Compound	Space group	System	Method	Remark	Result
Mg on S's site in free-standing monolayer 2H-MoS2	-	-	r²SCAN+rVV10	such values missed their lab check	(-/0) level relative to the valence band maximum 1.67 eV; (-/0) level's depth below the conduction band minimum 0.10 eV; vacuum-aligned ε(0/-1) -4.49 eV
N-terminated rock-salt TaN(111) / MnP-type NiSi(010) junction	-	bottom-to-top order, 10:3 surface-cell match, maximum strain 1.7%, 7° twist between close-packed rows of successive crystals	RPBE	the same calculation in r2SCAN missed its lab check; an idealized interface; a layer is distorted or partly rebuilt; counted to the lower form of the bare face	work of adhesion (W$_{adh}$) between the lower TaN slab and the upper NiSi slab 1.01 J m-2
pristine monoclinic ZrO$_{2}$($\bar{1}$11)	-	surface O atom (bonded to 2 Zr, and to Zn of the adsorbate; level with the adsorbate-free surface's top heavy atom) beside intact adsorbed ZnEt2, at a coverage of 0.75/nm²	PBEsol ΔSCF on r²SCAN+rVV10 geometries	its lab check passed, but had no case like this	BE(O 1s) relative to E$_{vac}$ of the surface prior to adsorption (single-line experimental calibration) 534.62 eV; binding energy offset of the oxygen 1s photoemission peak from the substrate's own peak -0.71 eV
Au_4 on Si(111):CH$_{3}$, one CH$_{3}$ per outermost Si atom	-	most stable structure located, not reacted with the substrate	GGA-PBEsol	the same calculation in r2SCAN+rVV10 missed its lab check; may include a change of the surface itself; an atom lies within the surface; includes the cost of raising sunken adatoms to the surface; the intact adatom is only metastable; rests on an intact structure that is metastable against reacting with the surface	E$_{b}$ = [n E$_{adatom}$/slab − E$_{cluster}$/slab − (n − 1) E$_{slab}$]/n 0.80 eV; single-atom removal energy, referenced to an isolated adatom on the surface 1.83 eV
bare Cu2O(111)	-	reaction WF6 → WF5* + F* (dissociative adsorption), simulation box cross-sectional area: 1.24 nm2	r²SCAN+rVV10	other bonds change too	saddle-point distance R(W···O) of the bond formed in the reaction 1.85 Å; saddle-point distance R(F···Cu) of the bond formed in the reaction 1.79 Å; saddle-point distance R(W···F) of the bond broken in the reaction 2.65 Å
Mn atom inserted into amorphous Al$_{2}$O$_{3}$	-	net charge 0, mean of the cells	DD-PBE0 on r²SCAN geometries	not checked against measurements; a learned potential made the glass; charge or spin leaves the guest in some cells; an electronic state is unsure; a lower path may be missing	migration barrier over 10 Å from the lowest-energy site 2.86 eV
GaN	-	H$_\text{i}$-Sn$_\text{Ga}$ associate, total magnetic moment 1 μB for q = +1 and 0 μB for q = 0, metastable configuration at q = 0	DD-r²SCAN	one charge is never the lowest (negative U)	generalised configuration coordinate offset ΔQ between the +1 and 0 charge states 2.11 amu^½ Å; largest atomic displacement between the +1 and 0 charge states 0.28 Å
amorphous indium zinc oxide with an atomic In:Zn ratio of 2:1	-	In atom (bonded to 5 O; to 6 O without the defect; 2.69 Å from the defect) at an O vacancy (charge +2; the missing O was bonded to 3 In; nearest metals In at 2.3 Å, In at 2.7 Å, In at 2.8 Å, Zn at 2.9 Å and Zn at 3.0 Å)	LAK on r²SCAN geometries	such values missed their lab check, which had only other elements; a learned potential made the glass; includes a lasting rearrangement of the glass	¹¹⁵In C_Q 269 MHz
SiF4 adsorbed on fluorinated bixbyite Y2O3(111), with 3.1 bridging F per nm²	-	coverage 0.52 per nm², intact	rev-vdW-DF2//r²SCAN+rVV10	not checked against measurements	energy of adsorption, negative when adsorption is favorable -1.80 eV
H interstitial near the SiO$_{2}$–Si(111) interface	-	on the a-SiO$_{2}$ side, 3.4 Å from interface 1, bonds: 1 O at charge +1, 1 Si at charge -1	HSE	one site in one model; includes a wider rearrangement of the stack; its rebonding leaves an atom further out short of a bond; the H stays a proton, with its electrons on the stack's own atoms; this method missed its lab check	Hubbard U of the defect level, U_eff, with q = 0 as the middle charge state -1.02 eV
vacant C site near the interface of SiO$_{2}$ on 4H-SiC(11$\bar{2}$0)	-	site coordinated to 4 Si in the 4H-SiC layer, at a distance of 5.3 Å from interface 1	HSE	one site in one model	total spin magnetic moment (q = 0) 0.00 μB; shortest Si–Si internuclear distance across the vacancy with defect charge q = 0 2.71 Å
sphalerite-structure GaN:(Be,Sn) with 25 at.% Be and 25 at.% Sn relative to all cations	-	zero external stress, random alloy modelled by one Ga$_{24}$Be$_{12}$Sn$_{12}$N$_{48}$ SQS	GGA-PBEsol	not checked against measurements	lattice constant a 4.481 Å
interstitial H near the SiO$_{2}$/GaN(1$\bar{1}$00) interface	-	on the a-SiO$_{2}$ side, 2.9 Å from interface 2, bonds: 1 O at charge +1, 2 Ga at charge -1	HISS	one site in one model; one charge is only metastable; its depth differs with its charge; the same calculation in HSE06 missed its lab check	defect transition level (+1/0) above E$_{V}$ of GaN 5.32 eV; defect transition level (+1/-1) above E$_{V}$ of GaN 4.13 eV
IrAl	Pm$\bar{3}$m	Cr diffusion via vacancies, occupying the Al lattice site, associated with a missing Al atom	PBEsol on r²SCAN geometries	the same calculation in r2SCAN missed its lab check	activation energy for diffusion with a frozen-in vacancy concentration 3.53 eV
a bilayer of GaSe-type Ga2SSe (Se-Ga-Ga-S from the bottom) on ZrS2 in AbC BaaB stacking	-	sites lettered from the bottom, anions in capitals, strained to a common lattice	r²SCAN+rVV10	not checked against measurements	energy relative to AbC AccA stacking 14.45 meV per unit cell; interlayer distance between facing atomic planes 3.229 Å; potential step (top vacuum minus bottom vacuum) -208.3 mV; interlayer shear frequency ω$_{S}$ in the rigid-layer model 12.7 1/cm; out-of-plane rigid-layer mode frequency 31.6 1/cm; areal density of electrons transferred from the bottom to the top layer -0.45 ×10¹² cm⁻²
B diffusion into the Nb(110) surface	-	1.6 × 10¹⁴ B atoms/cm², from the preferred adsorption site to the preferred site up to 2.15 Å below the surface	RPBE on rescaled rev-vdW-DF2 geometries	not checked against measurements	ZPE-uncorrected overall barrier 0.68 eV